Computed values

[DFT (PBEsol)] O-deficient, Ca-doped monoclinic HfO2 (P21/c), 3.12% of cation sites holding Ca and 1.56% of O sites empty for charge neutrality, polar-phase (111) in-plane lattice, ε∥ = -2%, this phase in its lowest-energy epitaxial orientation, single quasirandom Hf31CaO63 supercell (remark: not checked against measurements; the monoclinic phase is strongly distorted): relative energy (polar Pca2_1 film = 0) = 7.6 meV per formula unit